Computed values

| Formula | Space group | Case | Theory | Calculated smallest direct gap [eV] |
|---|---|---|---|---|
| Lu2YSc3O9 | P3m1 | -1.5% biaxial strain in the (0001) plane | PBEsol | 3.906 |
| ZrTi3O8 | P-4m2, No. 115 | - | GFN1-xTB (tight binding) | 1.664 |